magnesium nickel iridium oxide Mg2NiIrO6 [R3] by r2SCAN+U → largest atomic magnetic moment 1.53 Bohr magnetons, magnetisation μ0M 0.11 T